When subsurface interstitial S under the Al/Ni-terminated NiAl(110) surface (1.4 S atoms/nm², most stable site 2.15 to 4.3 Å deep) is calculated with r2SCAN+rVV10 on rescaled rev-vdW-DF2 geometries (remark: the same calculation in rev-vdW-DF2 missed its lab check on pure metals; a whole plane shifted sideways, so it may depend on the slab's size; metastable, as a structure with a displaced host atom lies lower), the absorption energy (S taken from gaseous H2S minus H2, negative if exothermic) is 3.66 eV and the energy relative to S on the surface is 5.43 eV.
We ran ωB97M-V//ωB97X-D3(BJ) on the gas-phase dissociative electron attachment e⁻ + ZrCl4(NCMe) → ZrCl3(NCMe)⁻ + Cl (NCMe: acetonitrile) (remark: not checked against measurements) and found that its thermochemical threshold energy at 0 K is 2.92 eV.
When CoCp2 adsorbed on fluorinated monoclinic HfO2(001), with 7.6 bridging F per nm² (coverage 0.95 per nm², intact) is calculated with r2SCAN+rVV10 (remark: not checked against measurements; one of several forms of this termination; the surface is metastable, as it has a lower form), the adsorption energy (negative if bound) is -1.04 eV.
We ran ωB97M-V//ωB97X-D3(BJ) on the gas-phase ion-pair formation e⁻ + i-C3F7CN → i-C3F7⁺ + CN⁻ + e⁻ (parent molecule: heptafluoroisobutyronitrile) (remark: not checked against measurements) and found that its thermochemical threshold energy at 0 K is 10.65 eV.
We ran RPBE//r2SCAN+rVV10 on the reaction MoCl5 → MoCl4* + Cl* on unpassivated (010)-oriented NiSi (Pnma axes, with b the smallest lattice constant) (1.13 nm² cell) (remark: not checked against measurements; the slab has a lower form) and found that its reaction energy (from the separated reactants to the adsorbed products) is -2.62 eV.
When lone gold atom on a free-standing one-layer 1T-TiS2 membrane with one missing S atom in the top face is calculated with HSE06+rVV10 on r2SCAN+rVV10 geometries (remark: not checked against measurements), the barrier to pass through the sheet from where it lands (from above) is 2.43 eV and the barrier to pass through the sheet from where it lands (from below) is 1.01 eV.
We ran HISS on an interstitially incorporated O2 molecule in amorphous gallium-zinc oxide (Ga:Zn molar ratio of 1:2) (at a site beside a void where it rests at charge 0 as a triplet O2 molecule, with O bonded to no metal, and O bonded to no metal) (remark: a learned potential made the glass; not checked against measurements, and a related check on crystals missed; one site in one model; includes a lasting rearrangement of the glass) and found that its effective correlation energy U is -0.22 eV.
When rhombohedral LiNbO3 (space group R3c) (LiNbO3-type structure, in biaxial tension in (0001), equal strains in the plane, free along its normal) is calculated with DFT-PBEsol, the mean in-plane true stress (at 0.8% biaxial strain) is 1.68 GPa, the mean in-plane true stress (at 2% biaxial strain) is 3.99 GPa and the mean in-plane true stress (at 4% biaxial strain) is 7.22 GPa.
When the antipolar Pbca phase of HfO2 with 12.5% cation-site Nb and 6.25% anion-site N substitution (stress-free, one quasi-random Hf28Nb4O60N4 cell) is calculated with r2SCAN+rVV10, the volume per cation site is 32.66 Å³.
We ran r2SCAN with half a core hole on an O atom (neighbours Ga at 1.85 Å (which has 4 O), In at 2.19 Å (5 O), In at 2.21 Å (6 O), In at 2.34 Å (5 O)) in amorphous indium gallium oxide with an atomic In:Ga ratio of 3:1 (defect-free, quenched sample 3, 1 eV broadening, energy scale calibrated to ZnO's measured peak) (remark: not checked against measurements; a learned potential made the glass) and found that its peak cross-section of the O K-edge absorption (1st of 4 peaks) is 0.97 Mb, its peak cross-section of the O K-edge absorption (2nd of 4 peaks) is 0.91 Mb, its peak cross-section of the O K-edge absorption (3rd of 4 peaks) is 1.05 Mb and its peak cross-section of the O K-edge absorption (4th of 4 peaks) is 0.86 Mb.
We ran PBE0-D3(BJ)//ωB97X-D3(BJ) on the reaction Mo(NH2)(g) + e⁻ → Mo⁺(g) + NH2⁻(g) + e⁻ (remark: not checked against measurements; a structure keeps a stray imaginary mode) and found that its thermochemical threshold energy at 0 K is 9.29 eV.
We ran r2SCAN+rVV10 on the etch step (*N)3Si(NH2) + HCl(g) → (*N)3SiCl + NH3(g) (HCl replacing NH2) on a-Si3N4 (NH2 areal density = 4.3 nm⁻², NH areal density = 4.3 nm⁻²) (at the Si that starts bonded to N at 1.72, N at 1.75, N at 1.77 and N at 1.77 Å, whose 1.72 Å bond breaks, 1.16 nm² cell) (remark: one patch of a glass that a learned potential made; one site of one small amorphous model; the surface is metastable, as it has a lower form) and found that its highest occupied level of the slab (before the step, relative to vacuum) is -4.52 eV and its lowest unoccupied level of the slab (before the step, relative to vacuum) is -0.78 eV.
When the gas-phase reaction Al(CH3)Br2 → AlBr + CH3Br is calculated with transition-state theory on ωB97M(2)//PBE0-D3(BJ) with Lindemann falloff (remark: the same calculation in ωB97M-V missed its lab check on main-group rates; the program warned about an electronic state), the log10 of the rate constant in s⁻¹ (300 °C, in 100 Pa of N2) is -24.6.
When the reaction Mo(NtBu)2(NMe2)2 → Mo(NtBu)2(NMe2)* + NMe2* (Mo(NtBu)2(NMe2)2 = bis(tert-butylimido)bis(dimethylamido)molybdenum) on clean Cu(111) surface (1.48 nm² cell) is calculated with r2SCAN+rVV10, the Mo-N distance at the transition state (a bond that the reaction breaks) is 3.27 Å, the lower bound on the transition state's imaginary frequency is 82 cm-1 and the zero-point correction to the transition-state energy (relative to the separated reactants) is -0.03 eV.
We ran transition-state theory on PBE0-D3(BJ) on the gas-phase reaction SiH2(NMe2)2 + H2O → SiH2(NMe2)(OH) + HNMe2 (remark: not checked against measurements; the barrier from the reactants' complex may be much higher) and found that its log10 of the rate per molecule in s⁻¹ under 100 Pa of the co-reactant (200 °C) is -4.4, its log10 of the rate per molecule in s⁻¹ under 100 Pa of the co-reactant (300 °C) is -3.2 and its log10 of the rate per molecule in s⁻¹ under 100 Pa of the co-reactant (400 °C) is -2.4.
When a rearranged form of amorphous SiO2 with OH, after adsorbing 2.8 HCl per nm² (1.45 nm² cell) is calculated with rev-vdW-DF2//r2SCAN+rVV10 (remark: a rebuilt layer, which a real surface needn't reach; one patch of a glass that a learned potential made), the shift of the vacuum level from the unmodified surface (against the potential deep in the slab) is 0.70 eV.
When an H atom (neighbours Zn at 1.71 Å (which has 4 O), In at 1.86 Å (5 O); nearest O at 2.43 and 2.66 Å) at interstitial H (charge -1; as H on metal; nearest metals Zn at 1.7 Å, In at 1.9 Å, Zn at 2.6 Å, Zn at 3.4 Å and Ga at 3.4 Å) in amorphous-phase InGaZnO4 is calculated with LAK on r2SCAN geometries (remark: such values missed their lab check, which had only other elements; a learned potential made the glass; usually not the lowest form at this charge), the quadrupole coupling C_Q of ²H is 0.081 MHz and the field-gradient asymmetry η is 0.07.
We ran RPBE on the Σ13 (431)[-111] symmetric tilt grain boundary in fluorite CoSi2 (remark: not checked against measurements; may include another fault beside the boundary; a lower structure may exist) and found that its grain boundary energy is 1.034 J/m².
When oxygen vacancy (V_O) in a-In2O3 (180-atom sample no. 6) is calculated with DFT-HSE06 (remark: a learned potential made the glass; not checked against measurements; the RPA puts such levels lower in energy; corrected for the glass's own relaxation), the transition level below conduction band (+2/0, between each charge's most stable site) is -0.60 eV.
We ran LAK on r2SCAN geometries on an O atom (bonded to 4 In; 2.82 Å from the defect) at interstitial H (charge +1; as a hydroxyl; nearest metals Zn at 2.4 Å, In at 2.7 Å, In at 2.7 Å, Zn at 2.8 Å and In at 2.9 Å) in amorphous indium zinc oxide with an atomic In:Zn ratio of 2:1 (remark: such values missed their lab check; a learned potential made the glass; includes a lasting rearrangement of the glass) and found that its quadrupole coupling C_Q of ¹⁷O is 2.07 MHz.
When the transition state for the gas-phase protolysis reaction Al(CH3)2Cl + HI → Al(CH3)2I + HCl (singlet path) is calculated with ωB97X-D3(BJ), the Al-Cl distance (breaking bond) is 2.29 Å, the Al-Cl Mayer bond order (breaking bond) is 0.70, the H-I distance (breaking bond) is 1.83 Å, the H-I Mayer bond order (breaking bond) is 0.55, the Al-I distance (forming bond) is 2.72 Å and the Al-I Mayer bond order (forming bond) is 0.55.
We ran HSE06 on r2SCAN+rVV10 geometries on a parallel bilayer of InSe in AbbA BccB stacking (at +1% biaxial strain, sites lettered from the bottom, anions in capitals) (remark: not checked against measurements) and found that its valence band maximum relative to the vacuum above (at 0.15 of the way from Γ to K) is -6.097 eV, its share of the valence band maximum on layer 1 from the bottom is 51 %, its share of the valence band maximum on layer 2 from the bottom is 49 %, its conduction band minimum relative to the vacuum above (at Γ) is -4.416 eV, its share of the conduction band minimum on layer 1 from the bottom is 48 % and its share of the conduction band minimum on layer 2 from the bottom is 52 %.
When the reaction CH3C(CH3)N* → CH3C(CH2)N* + H* on Ni(111) is calculated with harmonic transition-state theory on optB88-vdW//rev-vdW-DF2 (remark: the same calculation in rev-vdW-DF2 missed its lab check on barriers), the log10 of the forward rate constant in s⁻¹ (200 °C) is 3.9, the log10 of the forward rate constant in s⁻¹ (300 °C) is 5.4, the log10 of the forward rate constant in s⁻¹ (400 °C) is 6.4 and the log10 of the backward rate constant in s⁻¹ (300 °C, per site at unit coverages) is 6.9.
We ran DFT-r2SCAN on an O atom (bonded to 2 In and 1 Ga at 1.85 to 2.15 Å) in In-Ga-Zn oxide (amorphous, 2:1:1 metal atomic ratio) (defect-free, quenched sample 1) (remark: such values missed their lab check; a learned potential made the glass) and found that its quadrupole coupling C_Q of ¹⁷O is 4.44 MHz and its field-gradient asymmetry η is 0.51.
We ran PBEsol ΔSCF on r2SCAN geometries on the O self-interstitial (O_i) in monoclinic O2Zr (charge 0, on the O site with 3 Zr at 2.05 to 2.16 Å, atom: O with 1 O at 1.48 Å and 3 Zr at 2.17 to 2.30 Å, bonded to the defect's own O) (remark: such values missed their lab check) and found that its core-level O 1s binding-energy shift (relative to the same site in the perfect crystal) is 2.61 eV and its core-level O 1s binding-energy shift (relative to the mean over O's sites in the perfect crystal) is 2.39 eV.
We ran binary-encounter-Bethe (BEB) theory on Hartree-Fock orbitals with an ωB97M-V threshold on gaseous AlMe(vinyl) (name: methyl(vinyl)aluminium) (remark: not checked against measurements) and found that its electron-impact ionization rate coefficient (Maxwellian electrons, kT = 2 eV) is 9.5e-16 m³/s, its electron-impact ionization rate coefficient (Maxwellian electrons, kT = 3 eV) is 4.9e-15 m³/s, its electron-impact ionization rate coefficient (Maxwellian electrons, kT = 5 eV) is 2.3e-14 m³/s and its electron-impact ionization rate coefficient (Maxwellian electrons, kT = 10 eV) is 9.7e-14 m³/s.
When the etch step *AlF3 + *O + HF(g) + HF(g) → *AlF3-F + *O-H + HF(g) (HF splitting its H-F bond over AlF3 and O, with a second HF as the proton's relay) on fluorinated α-Al2O3(0001), with 15.3 bridging F per nm² (1.37 nm² cell) is calculated with transition-state theory on ωB97M-V//r2SCAN+rVV10 (remark: not checked against measurements; a lower path may exist; a surface atom is also pulled from its site), the log10 of the rate constant of crossing the barrier in s⁻¹ (from the adsorbed state, 25 °C) is -51.6, the log10 of the rate constant of crossing the barrier in s⁻¹ (from the adsorbed state, 250 °C) is -25.1 and the log10 of the rate constant of crossing the barrier in s⁻¹ (from the adsorbed state, 600 °C) is -11.1.
When ZrO2:Sc (12.5 cat%) in the monoclinic P21/c phase with compensating V_O on 3.12% of sites (stress-free, one quasi-random Zr28Sc4O62 cell) is calculated with DFT (LDA) (remark: not checked against measurements), the shortest edge of the pseudocubic cell is 5.102 Å, the middle edge of the pseudocubic cell is 5.152 Å and the longest edge of the pseudocubic cell is 5.241 Å.
When Si on Mo's site in free-standing monolayer 2H-MoS2 is calculated with DFT-HSE06 (remark: such sites, shapes and spins missed their lab check), the distance from the Si atom to its nearest neighbour, S (charge +1) is 2.33 Å, the Bader charge of the Si atom (charge +1) is 2.37 e, the distance from the Si atom to its nearest neighbour, S (charge 0) is 2.20 Å, the Bader charge of the Si atom (charge 0) is 2.44 e, the net spin moment (charge -1) is 1 μB and the distance from the Si atom to its nearest neighbour, S (charge -1) is 2.21 Å.
We ran DFT-HSE06 on a W interstitial defect (W_i) in cubic ordered InAs0.25P0.75 (space group P-43m) (an ordered alloy, with the pure elements as reservoirs) (remark: a lower state may be missing; a hybrid suits this metal reservoir poorly; not checked against measurements) and found that its formation energy with Fermi level in mid gap is 4.62 eV, its most stable charge with Fermi level in mid gap is 2 e, its formation energy with Fermi level at valence band top (charge +4) is 2.98 eV, its formation energy with Fermi level at valence band top (charge +3) is 3.08 eV, its formation energy with Fermi level at valence band top (charge +2) is 3.47 eV and its formation energy with Fermi level at valence band top (charge +1) is 4.22 eV.
When the wet-etch step in which aqueous OH⁻ breaks the Si-O bond of the SiO2 cluster model Si(OSiH3)2(OH)-OSiH3 (3 further explicit waters, etchant at 1 mol/L, associative path) is calculated with DLPNO-CCSD(T)/CBS//B3LYP-D4 plus ωB97M-V/SMD solvation (remark: this method missed its lab check), the Gibbs energy of the reactant complex relative to the separated reactants (25 °C) is -23.0 kJ/mol, the Gibbs energy of the first transition state relative to the separated reactants (Si-O forms and 2 H transfers, 25 °C) is 57.3 kJ/mol, the Gibbs energy of the intermediate relative to the separated reactants (adduct, 25 °C) is 1.8 kJ/mol, the Gibbs energy of the second transition state relative to the separated reactants (Si-O breaks, 25 °C) is 32.7 kJ/mol and the Gibbs energy of the product complex relative to the separated reactants (25 °C) is -8.8 kJ/mol.
We ran r2SCAN+rVV10 on W incorporated on the Cd sublattice (W_Cd) in greenockite (CdS) (remark: this charge state isn't settled) and found that its Bader charge of the W atom (defect charge +1) is 1.46 e.